{"compound": "Sr2Pt3O9", "space_group": "I23", "method": "r²SCAN", "field gradient Vzz (Sr) [×10²¹ V/m²]": 12.2, "field gradient's asymmetry (Sr)": 0.00, "quadrupole coupling size (Sr) [MHz]": 90.2, "highest NQR line (Sr) [MHz]": 15.0}
{"compound": "LaCu2GaSi", "space_group": "I4mm", "method": "r²SCAN", "formation energy [eV per atom]": -0.56}
{"compound": "Sr2C2At", "space_group": "C2/c", "method": "r2SCAN+rVV10", "plasma frequency [eV]": 2.21, "rms Fermi velocity [×10⁵ m/s]": 3.08, "resistivity times mean free path [×10⁻¹⁶ Ω m²]": 33.4, "lowest plasma frequency [eV]": 1.44, "highest plasma frequency [eV]": 2.61, "resistivity times mean free path along best axis [×10⁻¹⁶ Ω m²]": 25.9}
{"compound": "SrMnRuAs2", "space_group": "I-4m2", "system": "Ru-99 Mossbauer data", "method": "r²SCAN", "isomer shift against Ru metal (Ru) [mm/s]": -0.50, "quadrupole coupling (Ru) [mm/s]": 0.19, "field gradient Vzz (Ru) [×10²¹ V/m²]": 2.51, "field gradient's asymmetry (Ru)": 0.20}
{"compound": "CaLaPtAg", "space_group": "Amm2", "method": "r²SCAN", "absorption of a small sphere in water (400 to 700 nm) [μm²/μm³]": 23, "absorption of a small sphere in water (700 to 1350 nm) [μm²/μm³]": 8.0}
{"compound": "FePaOsO6", "space_group": "C2/c", "method": "r2SCAN+U shifted to the HSE06 gap", "refractive index at 589 nm (along c)": 2.42, "refractive index at 589 nm (along a)": 2.75, "refractive index at 589 nm (along b)": 2.78}
{"compound": "Na6CaCl8", "space_group": "Fm-3m", "method": "r²SCAN", "energy above hull [meV/atom]": 5, "cohesive energy [eV/atom]": 3.48, "density [g/cm³]": 2.14}
{"compound": "Ti4TaIr5", "space_group": "P4/mmm", "method": "r²SCAN", "mean Bader charge (Ti) [e]": 1.54, "mean Bader charge (Ta) [e]": 1.29, "mean Bader charge (Ir) [e]": -1.49}
{"compound": "SrPdPt2Ga2", "space_group": "P-3m1", "method": "r²SCAN", "mean Bader charge (Sr) [e]": 1.43, "mean Bader charge (Pd) [e]": -0.20, "mean Bader charge (Pt) [e]": -1.19, "mean Bader charge (Ga) [e]": 0.57}
{"compound": "VNiB2", "space_group": "Pnma", "method": "r²SCAN", "field gradient Vzz (V) [×10²¹ V/m²]": 0.95, "field gradient's asymmetry (V)": 0.94, "quadrupole coupling size (V) [MHz]": 1.19, "highest NQR line (V) [MHz]": 0.231, "field gradient Vzz (Ni) [×10²¹ V/m²]": 2.36, "field gradient's asymmetry (Ni)": 0.57}
{"compound": "Mg3Ag2Sn", "space_group": "P4/mmm", "method": "r²SCAN", "mean Bader basin volume (Mg) [Å³]": 6.8, "mean Bader basin volume (Ag) [Å³]": 31.1, "mean Bader basin volume (Sn) [Å³]": 36.9}
{"compound": "YRuIn", "space_group": "P-62m", "method": "r²SCAN", "reflectance (450 nm) [%]": 55, "reflectance (550 nm) [%]": 61, "reflectance (633 nm) [%]": 61, "reflectance (650 nm) [%]": 61}
{"compound": "La5Sn2OSe", "space_group": "P4/mmm", "method": "r2SCAN+rVV10", "field gradient Vzz (Se) [×10²¹ V/m²]": -11.9, "field gradient's asymmetry (Se)": 0.00}
{"compound": "spinel Cu2GeO4", "space_group": "I41/amd", "method": "r²SCAN", "bulk modulus [GPa]": 108}
{"compound": "Cs2ZnSiSe4", "space_group": "Fddd", "method": "HSE06", "computed band gap [eV]": 3.50}
{"compound": "K2CoCl4", "space_group": "P21/c", "method": "r2SCAN+U+rVV10 shifted to the HSE06 gap", "onset of direct absorption at 1 per μm [eV]": 4.77, "computed onset above band gap [eV]": 0.02, "onset of direct absorption at 10 per μm [eV]": 4.96, "direct absorption at 589 nm [per μm]": 0.00, "efficiency of an ideal solar cell 0.5 μm thick by direct absorption [%]": 0.0}
{"compound": "PdZn8", "space_group": "I4/mmm", "method": "r²SCAN", "bulk modulus [GPa]": 112}
{"compound": "Ba3AgAu2", "space_group": "Cmmm", "method": "r²SCAN", "wavelength (dip in reflectance) [nm]": 580, "reflectance (dip in reflectance) [%]": 30}
{"compound": "TaIrSn", "space_group": "F-43m", "method": "r²SCAN", "elastic constant (C11) [GPa]": 298, "elastic constant (C12) [GPa]": 148, "elastic constant (C44) [GPa]": 90.1}
{"compound": "HfCoZn2", "space_group": "Pmmn", "method": "r²SCAN", "resistivity times mean free path along worst axis [×10⁻¹⁶ Ω m²]": 39.7}
{"compound": "Tl3Ce3NpSe8", "space_group": "R-3m", "method": "r2SCAN+rVV10", "magnetisation [T]": 0.14}
{"compound": "C8H12NO5PS2", "space_group": "P21/m", "method": "r²SCAN", "r2SCAN gap without the coupling [eV]": 4.39}
{"compound": "FeNpI6", "space_group": "P-31m", "method": "r2SCAN+U+rVV10 shifted to the HSE06 gap", "refractive index at 589 nm (across c)": 2.42, "refractive index at 589 nm (along c)": 2.60}
{"compound": "CsLaMgSe3", "space_group": "Cmcm", "method": "r2SCAN+rVV10", "computed band gap [eV]": 2.93}